At the r2SCAN+rVV10 level, Sr3BiAs (Pmmn) shows a maximum phonon wavenumber of 184 cm⁻¹, a highest LO phonon frequency at Γ of 184 cm⁻¹, an average phonon frequency ⟨ω⟩ of 99 cm⁻¹, a Debye temperature θ_D from the average phonon frequency of 191 K, a max. phononic bandgap width of 0 cm⁻¹ and a ZPE of 18.5 meV per atom. At the r2SCAN level, Na2PtH6 (Fm-3m) shows a maximum phonon wavenumber of 2169 cm⁻¹, an average phonon frequency ⟨ω⟩ of 813 cm⁻¹, a Debye temperature θ_D from the average phonon frequency of 1560 K, a max. phononic bandgap width of 857 cm⁻¹, a ZPE of 151.2 meV per atom and a mass-specific isochoric heat capacity at 298 K of 0.457 J g⁻¹ K⁻¹. According to r2SCAN, Gd2Si2O7 (C2/m) has a maximum phonon wavenumber of 1122 cm⁻¹, a highest LO phonon frequency at Γ of 1122 cm⁻¹, an average phonon frequency ⟨ω⟩ of 435 cm⁻¹, a Debye temperature θ_D from the average phonon frequency of 835 K, a max. phononic bandgap width of 167 cm⁻¹ and a ZPE of 80.9 meV per atom. At the r2SCAN level, ZnMn2S4 (Fd-3m) shows a maximum phonon wavenumber of 372 cm⁻¹, an average phonon frequency ⟨ω⟩ of 201 cm⁻¹, a Debye temperature θ_D from the average phonon frequency of 386 K, a max. phononic bandgap width of 10 cm⁻¹, a ZPE of 37.4 meV per atom and a mass-specific isochoric heat capacity at 298 K of 0.527 J g⁻¹ K⁻¹. At the r2SCAN level, La6HfO12 (R-3) (remark: has imaginary modes; may be too low, without LO-TO splitting) shows a maximum phonon wavenumber of 616 cm⁻¹. At the r2SCAN level, ScAuGe (P6_3mc) (remark: may be too low, without LO-TO splitting) shows a maximum phonon wavenumber of 255 cm⁻¹. According to r2SCAN, La3SbO7 (Cmcm) has a maximum phonon wavenumber of 707 cm⁻¹, an average phonon frequency ⟨ω⟩ of 302 cm⁻¹, a Debye temperature θ_D from the average phonon frequency of 579 K, a max. phononic bandgap width of 14 cm⁻¹, a ZPE of 56.1 meV per atom and a mass-specific isochoric heat capacity at 298 K of 0.345 J g⁻¹ K⁻¹. At the r2SCAN level, MgInGaS4 (I-4) shows a maximum phonon wavenumber of 393 cm⁻¹, a highest LO phonon frequency at Γ of 393 cm⁻¹, an average phonon frequency ⟨ω⟩ of 223 cm⁻¹, a Debye temperature θ_D from the average phonon frequency of 428 K, a max. phononic bandgap width of 39 cm⁻¹ and a ZPE of 41.5 meV per atom. According to r2SCAN, MnAu4 (I4/m) has a maximum phonon wavenumber of 170 cm⁻¹, an average phonon frequency ⟨ω⟩ of 99 cm⁻¹, a Debye temperature θ_D from the average phonon frequency of 190 K, a max. phononic bandgap width of 12 cm⁻¹, a ZPE of 18.4 meV per atom and a mass-specific isochoric heat capacity at 298 K of 0.145 J g⁻¹ K⁻¹. At the r2SCAN+rVV10 level, Y3BiS6 (R-3) shows a maximum phonon wavenumber of 346 cm⁻¹, a highest LO phonon frequency at Γ of 346 cm⁻¹, an average phonon frequency ⟨ω⟩ of 184 cm⁻¹, a Debye temperature θ_D from the average phonon frequency of 353 K, a max. phononic bandgap width of 0 cm⁻¹ and a ZPE of 34.2 meV per atom. According to r2SCAN, ScIn2S4 (Imma) has a maximum phonon wavenumber of 325 cm⁻¹, an average phonon frequency ⟨ω⟩ of 178 cm⁻¹, a Debye temperature θ_D from the average phonon frequency of 342 K, a max. phononic bandgap width of 0 cm⁻¹, a ZPE of 33.1 meV per atom and a mass-specific isochoric heat capacity at 298 K of 0.403 J g⁻¹ K⁻¹. According to r2SCAN+U, Zn2CoWO6 (R3) has a maximum phonon wavenumber of 841 cm⁻¹, a highest LO phonon frequency at Γ of 838 cm⁻¹, an average phonon frequency ⟨ω⟩ of 340 cm⁻¹, a Debye temperature θ_D from the average phonon frequency of 652 K, a max. phononic bandgap width of 69 cm⁻¹ and a ZPE of 63.2 meV per atom. At the r2SCAN level, wurtzite AlAs shows a maximum phonon wavenumber of 398 cm⁻¹, a highest LO phonon frequency at Γ of 398 cm⁻¹, an average phonon frequency ⟨ω⟩ of 239 cm⁻¹, a Debye temperature θ_D from the average phonon frequency of 459 K, a max. phononic bandgap width of 111 cm⁻¹ and a ZPE of 44.5 meV per atom. As measured, AlAs (sphalerite, F-43m) has a Debye temperature of 417 K. As measured, AlAs (zincblende, F-43m) has a zone-centre LO phonon of 12.1 THz. According to r2SCAN, Ba6Ru3O14 (P3) (remark: may be too low, without LO-TO splitting) has a maximum phonon wavenumber of 805 cm⁻¹. At the r2SCAN+rVV10 level, CuSe6F2 (P-1) (remark: may be too low, without LO-TO splitting) shows a maximum phonon wavenumber of 567 cm⁻¹. At the r2SCAN+rVV10 level, BaPo (Fm-3m) shows a maximum phonon wavenumber of 119 cm⁻¹, a highest LO phonon frequency at Γ of 119 cm⁻¹, an average phonon frequency ⟨ω⟩ of 70 cm⁻¹, a Debye temperature θ_D from the average phonon frequency of 134 K, a max. phononic bandgap width of 0 cm⁻¹ and a ZPE of 13.0 meV per atom.